Simulation summary

wurtzite GaN with Mg on 4.17% of the cation sites and Si on 4.17% of the cation sites, stress-free, one quasi-random Ga44Mg2Si2N48 cell, uniform polarization reversal through the layered hexagonal structure
functional: LDA
remark: not checked against measurements
ferroelectric switching energy barrier: 466.7 meV per formula unit
energy of the switched state relative to the initial state, with the dopant sites unchanged: 0.5 meV per formula unit
spontaneous polarization Ps (half the switched charge along c): 136.9 μC cm⁻²